First-principles data

At the r2SCAN meta-GGA level, Sr2AgAuO4 (space group C2/m, no. 12) shows a computed smallest direct gap of 1.812 eV. At the PBE0-1/3 level, C36H30Te6 (space group P-1, no. 2) shows a computed smallest direct gap of 2.838 eV. According to HSE06+D3, TiSn2S3Se3 (space group R3, no. 146) (ε_[11-20] = -1%, uniaxial) has a lattice constant a of 6.369 Å, a lattice constant c of 18.55 Å, a density of 4.760 g/cm³, a mean distance to the nearest neighbour of 2.510 Å, a shortest distance from Se to its first shell of neighbours of 2.626 Å and a longest distance from Se to its first shell of neighbours of 2.667 Å. According to DFT (PBEsol), BaLa2PbO6 (space group R-3, no. 148) has an electron effective mass of 0.61 m_e. According to DFT (PBEsol), Sr4Al5Si (space group Amm2, no. 38) has a density of states within about 0.2 eV of the Fermi level of 0.592 states/eV per atom. According to DFT-LDA, IrAsO2F6 (space group Cmmm, no. 65) has a largest spin moment on one atom of 1.133 μB. At the HSE06 hybrid DFT level, TaNb2MoC4 (space group P1, no. 1) (ordered variant in Cm) (remark: doubtful: it includes the strain energy of another functional's geometry) shows an energy relative to the C2/m order of -5.542 meV/atom. According to r²SCANh, Ca4Al2Ge2AsP (space group Pm, no. 6) (lattice parameters set to Sr4Al2Ge2AsP values) has an onset of strong absorption (10 per μm) of 1.420 eV, a reflectance at 589 nm of 33.94 %, a refractive index at 589 nm of 3.469, a refractive index at 193 nm of 1.215 and an extinction coefficient at 193 nm of 2.016. According to PET-OMat-S (machine-learned potential), La2NiLiSi4 (space group Amm2, no. 38) (remark: without LO-TO splitting) has a highest zone-center phonon of 527 cm-1. At the HSE06 hybrid DFT level, Pb6Zn2TeSSe6 (space group I4mm) shows a computed smallest direct gap of 0.503 eV. According to WC, SrNiP6 (space group C2/m) has a density of states within about 0.2 eV of the Fermi level of 0.084 states/eV per atom. At the r2SCAN meta-GGA level, VB2 (space group R-3m) shows a density of states within about 0.2 eV of the Fermi level of 0.180 states/eV per atom. According to N12, BaPdO3 (space group P63/mmc) has a formation energy of -1.39 eV/atom. At the HSE06 hybrid DFT level, chalcopyrite ZnSiP2 (space group I-42d, no. 122) ((001) plane strained biaxially by +1.6%, remaining dimensions unchanged) shows an electron effective mass of 0.35 m_e. Experimentally, unstrained ZnSiP2 (I-42d) has an electron mass of 0.4 m_e (single crystal). At the r2SCAN meta-GGA level, TiW4 (space group I4/m) shows a density of 16.43 g/cm³, a mean distance to the nearest neighbour of 2.727 Å, a lattice constant a of 7.084 Å, a lattice constant c of 3.155 Å and a mean distance from the Ti site to its 8 nearest neighbours of 2.762 Å. According to r2SCAN meta-GGA, SrCu2SiS4 (space group P-42c, no. 112) (under 4.5 GPa pressure) (remark: doubtful) has an electron effective mass of 0.42 m_e. At the optB88-vdW level, Hf2TiSiO8 (space group P2/m) (at 3 GPa) (remark: doubtful) shows an electron effective mass of 1.30 m_e. According to r²SCAN+rVV10, SrPdO3 (space group P63/mmc, no. 194) has a hole mass (harmonic mean over directions) of 2.112 m_e. At the DFT-LDA level, CH4N2S (space group P-421m, no. 113) shows a volume of 11.3 Å³/atom. According to SevenNet-0 (machine-learned potential), BiInSe2 (space group R-3m, no. 166) has a volume of 30.5 Å³/atom. According to HISS, Rh4NiCu5 (space group P3m1, no. 156) ((0001) plane strained biaxially by +1%, remaining dimensions unchanged) has a computed band gap of 0.00 eV. According to r2SCAN meta-GGA, Ba2Fe2O7 (space group Fd-3m, no. 227) (lattice parameters set to Ba2Ru2O7 values) has a computed band gap of 0.00 eV. At the PET-OMAD-S (machine-learned potential) level, BaPbAu2As2 (space group P-3m1, no. 164) (-0.8% (11-20) biaxial strain) shows an energy relative to the unstrained cell of 1.046 meV/atom and a mean in-plane stress, positive in tension of -0.830 GPa. At the rev-vdW-DF2 level, Au2N2C2SO (space group Pm, no. 6) shows a density of 5.753 g/cm³, a mean distance to the nearest neighbour of 1.457 Å, a lattice constant a of 3.429 Å, a lattice constant b of 6.368 Å, a lattice constant c of 6.553 Å and a β of the conventional cell of 94.83 °. According to DFT (PBEsol), InGaAl2N4 (space group C2/m, no. 12) (remark: doubtful) has a hole mass (harmonic mean over directions) of 0.849 m_e. At the PET-OMAD-S (machine-learned potential) level, BAl6P2As5 (space group Imm2) (remark: without LO-TO splitting) shows a highest zone-center phonon of 575 cm-1. At the DFT (PBEsol) level, Ba4SbTe2F (space group I4/mmm) (remark: without LO-TO splitting) shows a highest zone-center phonon of 130 cm-1. According to vdW-DF, ZrNbSe4 (space group P2/m, no. 10) (remark: doubtful: it includes the strain energy of another functional's geometry) has a formation energy of -1.07 eV/atom. At the r2SCAN meta-GGA level, NaSnF2Cl (space group P21/m) shows a formation energy of -2.29 eV/atom. According to HSE06 hybrid DFT, Ag3TaSSe3 (space group R3m) (-1% biaxial strain in the (11-20) plane) has an electron effective mass of 0.56 m_e. According to MACE-MPA-0 (machine-learned potential), CoFe2Zn (space group P4mm, no. 99) has a lowest optical phonon at the zone centre (negative if imaginary) of 164.6 cm⁻¹. At the vdW-DF-C09 level, TaW3S8 (space group P-6m2) (remark: doubtful) shows a density of states within about 0.4 eV of the Fermi level of 0.182 states/eV per atom.